{"compound": "BaCd3K2", "space_group": "P6_3/mmc, no. 194", "method": "r²SCAN", "E_form [eV per atom]": -0.09}
{"compound": "Mn7O12Th", "space_group": "Im-3, no. 204", "method": "PBEsol, harmonic", "lowest zone-centre optic phonon wavenumber calculated with PBEsol (negative when imaginary) [1/cm]": 86, "GGA-PBEsol frequency of the top Gamma-point phonon excluding the LO shift [1/cm]": 555, "lowest phonon frequency at cell-doubling q-points (PBEsol, negative if imaginary) [1/cm]": 55, "most negative phonon frequency (PBEsol, 0 if no imaginary modes) [1/cm]": 0, "maximum phonon frequency (PBEsol) [1/cm]": 555, "average phonon frequency (PBEsol) [1/cm]": 324}
{"compound": "AsCr2LiO6", "space_group": "R3, no. 146", "system": "element: Li", "method": "r²SCAN+U", "E_hull after complete Li extraction [meV/atom]": 132}
{"compound": "MnO4Sn", "space_group": "P2_1/c, no. 14", "method": "r²SCAN+U", "largest atom-resolved magnetic moment [μ_B]": 2.61, "magnetisation μ_0M [T]": 0.00, "energy by which FM order is favored over the best competing order [meV per magnetic atom]": -8}
{"compound": "Cl6MgNi2", "space_group": "Fdd2, no. 43", "method": "r²SCAN+U", "density [g/cc]": 3.10, "energy relative to competing phases [meV/atom]": 34}
{"compound": "As4Rh6Sr", "space_group": "P-6m2, no. 187", "method": "GGA-PBE", "net magnetization [μB/atom]": 0.00}
{"compound": "CSiTi3", "space_group": "Pm-3m, no. 221", "method": "r²SCAN", "density [g/cc]": 4.38, "energy relative to competing phases [meV/atom]": 240, "cohesive energy E_c [eV per atom]": 5.90, "N(E_F) [per eV per atom]": 0.87}
{"compound": "LiZn2InSe4", "space_group": "P-42m", "method": "G0W0 with the Wannier-Mott model (from r²SCAN)", "remark": "with the Wannier-Mott model standing in for that equation", "calculated optical band gap (G0W0-BSE) [eV]": 2.55}
{"compound": "LaCuGa2", "space_group": "Cmcm", "method": "r²SCAN+rVV10", "net magnetization [μB/atom]": 0.00}
{"compound": "CaO3Pt", "space_group": "R-3, no. 148", "method": "vdW-DF3-opt2", "net magnetization [μB/atom]": 0.00}
{"compound": "Ag3As2K2Rb", "space_group": "R-3m, no. 166", "method": "DD-RSH-CAM with spin-orbit coupling", "calculated bandgap difference (lowest direct − fundamental, DD-RSH-CAM) [eV]": 0.00}
{"compound": "ZnAl2SnN4", "space_group": "I-4", "method": "r²SCANh", "E_form [eV per atom]": -0.86}
{"compound": "LaMoN3", "space_group": "R3c", "method": "r²SCAN+D4", "net magnetization [μB/atom]": 0.00}
{"compound": "rubidium aluminum molybdate", "space_group": "P-3, no. 147", "method": "G0W0 from r²SCAN", "calculated direct–fundamental quasiparticle gap difference (G₀W₀, electron–hole interaction neglected) [eV]": 0.02}
{"compound": "CsYW2O8", "space_group": "P4/nnc", "method": "an optimally tuned hybrid (PBE-based)", "SR exact-exchange weight from optimal tuning [%]": 25.5, "spread of the Wannier function used for tuning [Å²]": 1.19}
{"compound": "Pt3Sb4Zr3", "space_group": "I-43d, no. 220", "method": "r²SCAN", "net magnetization [μB/atom]": 0.00}